DFT results

DFT (LDA) predicts that a V_O⁰ center (site 8 of 8) in NbGa2SbO8 in Cm, No. 8 (36 atoms per supercell, pure elements as reference) (remark: doubtful: it includes the strain energy of another functional's geometry) has a formation enthalpy of 5.70 eV. SevenNet-0 (machine-learned potential) gives a neutral Al vacancy in GaAlAs2 in P2/m (32-atom cell, from the pure elements) a formation enthalpy of 1.29 eV. MACE-MPA-0 (machine-learned potential) gives a V_O⁰ center in Os2CsO6 in I41/amd, No. 141 (36 atoms per supercell, pure elements as reference) a formation enthalpy of 3.19 eV. DFT (LDA) gives a V_S⁰ center in 2H-tungsten disulfide in P63/mmc, No. 194 (in the sulfur-rich limit, using a cell of 24 atoms) (remark: doubtful: it includes the strain energy of another functional's geometry) a formation enthalpy of 3.88 eV. DFT-PBE gives a V_Sc⁰ center (site 2 of 2) in Al2Sc3N5 in R-3m, No. 166 (40 atoms per supercell, pure elements as reference) (remark: doubtful: it includes the strain energy of another functional's geometry) a formation enthalpy of 8.91 eV. PET-OMat-S (machine-learned potential) predicts that a neutral Mo vacancy in 2H-MoS2 in P63/mmc (24-atom cell, S-rich) (remark: doubtful: it includes the strain energy of another functional's geometry) has a formation enthalpy of 3.78 eV. PBEsol+D3(BJ) gives a V_Se⁰ center in In2SeS in P-3m1, No. 164 (32 atoms per supercell, pure elements as reference) (remark: doubtful: it includes the strain energy of another functional's geometry) a formation enthalpy of 2.33 eV. DFT (r2SCAN) predicts that a V_Fe⁰ center in iron palladium in P63/mmc, No. 194 (in the iron-rich limit, using a cell of 36 atoms) (remark: doubtful: it includes the strain energy of another functional's geometry) has a formation enthalpy of 0.98 eV. PET-MAD-S 1.6 (machine-learned potential) gives an As_i⁰ center in GaInNAs in R3m, No. 160 (28 atoms per supercell, pure elements as reference) a formation enthalpy of 2.80 eV. DFT-PBE predicts that a V_Zr⁰ center in HZO in I41/a, No. 88 (24 atoms per supercell, pure elements as reference) has a formation enthalpy of 15.83 eV. PBEsol+D3 gives a neutral H interstitial in InAs in P3m1 (36-atom cell, from the pure elements) (remark: doubtful: it includes the strain energy of another functional's geometry) a formation enthalpy of 0.89 eV. DFT-PBEsol predicts that a neutral Ca interstitial in KCaCO3F in P-6m2 (28-atom cell, from the pure elements) (remark: doubtful: it includes the strain energy of another functional's geometry) has a formation enthalpy of 1.43 eV.